First-principles data

rhombohedral Pb2TiSnO6 (No. 146) | DFT-r2SCAN (remark: with spin-orbit coupling) | decomposition energy (negative if stable) 52 meV/atom